First-principles data

barium scandium oxide Ba3Sc4O9 (R-3) by DFT (r2SCAN) => calculated minimum direct energy gap 4.227 eV
Ga3PAsSb (Imm2) by sX-LDA => calculated minimum direct energy gap 0.702 eV
lithium indium iodide Li2InI3 (P-4m2), 4 GPa by PBEsol+D3(BJ) => calculated minimum direct energy gap 2.860 eV
Ba5SrTe2Se4 (C2/m) by hybrid DFT (HSE06) => calculated minimum direct energy gap 2.570 eV
BaCdOPo (P63mc), under biaxial strain of +2.25% in the (10-10) plane by DFT (r2SCAN) => calculated minimum direct energy gap 0.996 eV
SeF4 (P21) by rMS-RPBEl => calculated minimum direct energy gap 4.527 eV
CaB2O4 (Cccm) by B3LYP => calculated minimum direct energy gap 7.499 eV
HfSeH2 (R3m), under biaxial strain of -2.25% in the (0001) plane, other dimensions fixed by GW (G0W0 from HSE06) => calculated minimum direct energy gap 1.618 eV
In3Al3NP5 (P3m1), 1.5 GPa by hybrid DFT (HSE06) => calculated minimum direct energy gap 0.337 eV
GaAl4Sb5 (I-4) by HSEsol => calculated minimum direct energy gap 1.853 eV; vs experimental value: Al0.8Ga0.2Sb (alloy, F-43m): band gap = 1.49 eV (300 K, cast ingot, p-type 8.6e17 to 2.8e18 cm-3, optical)
YGe2NbO8 (I-4) by mBJ => calculated minimum direct energy gap 3.729 eV
Cd2Ge2AsP3 (C2), +1% [100] uniaxial strain by vdW-DF-cx => calculated minimum direct energy gap 0.351 eV